DFT results

crystal	space group	system	method	result
TiFe$_6$Ge$_6$	Immm, orthorhombic	-	r2SCAN	magnetization M 1.09 Bohr magnetons per atom
MgCdY6Zn4	P4/mmm	-	HSE06	E$_{form}$ -0.36 eV per atom
orthorhombic strontium zirconium oxide	Pnma, orthorhombic	+1.2% uniaxial strain along [100]	HSE06	calculated smallest direct gap 5.366 eV; E$_{strain}$ 1.359 meV/atom; stress along the uniaxial loading direction (positive for tension) 2.638 GPa
Ti2RhCu3Al2	P3m1	-	PBEsol	calculated band gap E$_g$ 0.00 eV